Simulation summary

r²SCAN-D4//ωB97X-D3(BJ) gives electron-impact ion-pair formation from gas-phase WF2(OH) yielding WF2⁺ and OH⁻ (remark: not checked against measurements; a ground state's spin is unsure) a thermodynamic threshold energy at 0 K of 11.25 eV.
HSE06 ΔSCF on r²SCAN geometries predicts that an In atom (with a share of the trapped electrons; neighbours O at 2.13, 2.20, 2.23, 2.35 and 2.46 Å; nearest metal Ga at 2.72 Å; 3.21 Å from the defect) at interstitial H (charge -1; as a hydroxyl; nearest metals Ga at 2.6 Å, Ga at 2.6 Å, Zn at 3.1 Å, Zn at 3.1 Å and Zn at 3.2 Å) in amorphous InGaZnO4 cooled from the melt at 3 K/ps (remark: not checked against measurements; a learned potential made the glass; metals trap two of the electrons, and in HSE06 such forms are almost never as stable as charge +1; includes a lasting rearrangement of the glass; without the cell's charged background, about 0.2 eV higher per unit of positive charge) has an In 3d core-level binding energy shift relative to the In average in the defect-free film of -0.34 eV.